rev-vdW-DF2 predicts that the SiCl4 adsorbate on Ru(0001) has a nearest surface Ru distance from adsorbate Cl of 2.65 angstrom and a longest intra-adsorbate Cl-Si bond length of 2.06 angstrom.